Within rev-vdW-DF2, adsorbed Ti(NH<sub>3</sub>)I on N/Ti-terminated TiN(100) is found to have a shortest Ti–N bond length between adsorbate and surface of 1.90 Å, a shortest adsorbate-surface Ti-Ti bond length of 2.74 Å, a shortest I–Ti bond length between adsorbate and surface of 3.08 Å, a Ti–I bond length in the adsorbate of 2.71 Å, a Ti–N bond length in the adsorbate of 2.22 Å and a N–H bond length in the adsorbate of 1.03 Å. Within rev-vdW-DF2, TiCl<sub>4</sub>(ads) on bare cubic-phase TaN(100), distorted (not dissociated, surface concentration 0.65E14 cm-2) (remark: the thin slab distorts; the surface is metastable, as it has a lower form) is found to have a shortest bond from adsorbate Ti to surface N of 2.02 Å. TiCl4 adsorbed on AlN(10-10), with one NH2 on each top Al and one H on each top N (coverage 1.08 per nm², intact) was studied in r²SCAN+rVV10, where its shortest bond from adsorbate Ti to surface N equals 2.23 Å, its smallest H-acceptor separation among surface-donated N-H···Cl hydrogen bonds equals 2.46 Å and its largest Ti-Cl bond length change upon adsorption equals 0.165 Å.